1. ordered Sc$_{0.125}$Al$_{0.875}$N in Cm, $\mathrm{Er_{Sc}}$ center, alloy with an ordered atomic arrangement: r2SCAN with HSE06 band edges + a polaron self-interaction correction (remark: the host's gap may be too narrow; 4f levels left out) transition level above valence band (+1/0) 0.75 eV, transition level below conduction band (+1/0) 4.59 eV
2. the aqueous cleavage of the Si-O bond of SiF3-OHf(OH)3 (a cluster model of a silicate of Hf) by HF2⁻, 3 further explicit waters, etchant at 1 mol/L, associative path: LC-ωPBE-D3(BJ)/SMD//B3LYP-D4 (remark: this method missed its lab check; the metal has fewer neighbors than in many solids, so may react far more easily than its film; the metal may hold too few waters; forms with a further bridge, which can be much lower, were left out) Gibbs energy barrier at 25 °C (largest rise from the reactants or any minimum reached first) 58.5 kJ/mol, log10 of the Eyring rate per bond in s⁻¹ (25 °C, 1 mol/L of etchant) 2.6
3. oxygen vacancy close to the interface between SiO$_2$ and the polar faces of 4H-SiC (model 3), 1.9 Å into the amorphous SiO2 from interface 1, the Si face, (0001), of 4H-SiC against SiO2, total charge 0, reaction: Si-Si + H2 → Si-H + H-Si: HISS (remark: one path at one site in one model; the reactants have a lower arrangement; not checked against measurements) energy of the initial state relative to the neutral site alone and H2 in the gas 0.10 eV
4. amorphous oxide with a metal composition of In:Ga:Zn = 1:4:1, Ga atom (bonded to 5 O; 2.72 Å from the defect) at interstitial H (charge +1; as a hydroxyl; nearest metals Ga at 2.2 Å, Zn at 2.4 Å, Ga at 2.7 Å, In at 2.8 Å and In at 2.9 Å): r²SCAN (remark: such values missed their lab check; a learned potential made the glass) quadrupole coupling C_Q of ⁷¹Ga 15.9 MHz, field-gradient asymmetry η 0.82